| crystal | case | theory | remark | result |
|---|---|---|---|---|
| formation of one gas-phase Cd₂I₄ molecule from 2 formula units of solid CdI₂ | layered structure, space group P-3m1, 1 formula unit per primitive cell | r2SCAN-D4//rev-vdW-DF2 | the same calculation in rev-vdW-DF2 missed its lab check on differences between like compounds | ΔE_sub (static, no vibrations) 196.4 kJ/mol; solid-to-gas enthalpy change at 298 K 191.6 kJ/mol |
| polar orthorhombic (Pca21) Hf0.5Zr0.5O2 with Ca on 3.12% of the cation sites and compensating vacancies on 1.56% of the O sites | (111) film at +3% biaxial strain, one quasi-random Zr16Hf15CaO63 cell, uniform polarization reversal with oxygen crossing the cation planes, through Pbcm | LDA | not checked against measurements | ferroelectric switching barrier 162.7 meV per formula unit; energy difference between the reversed and initial states at fixed dopant positions -1.4 meV per formula unit; spontaneous polarization P_s (half the switched charge along c) 72.3 μC cm⁻² |